Q: What does DFT (r2SCAN) give for an O atom (bonded to 2 Ga and 1 Zn; 3.17 Å from the defect) (the lower in shift of 2 such) at an O vacancy (charge +2; the missing O was bonded to 1 In and 2 Ga; nearest metals In at 2.3 Å, Ga at 2.5 Å, Zn at 2.9 Å, Ga at 3.1 Å and Ga at 3.5 Å) in a-InGaZnO4 (low density, 5.53 g/cc) (remark: not checked against measurements; a learned potential made the glass; without the cell's charged background, about 0.2 eV higher per unit of positive charge; with the core hole its sign may differ)?
A: The initial-state ΔBE(O 1s) vs. the O mean in the defect-free film is 0.14 eV and the O 1s binding energy shift in the initial-state approximation, relative to the same atom without the defect is -0.04 eV.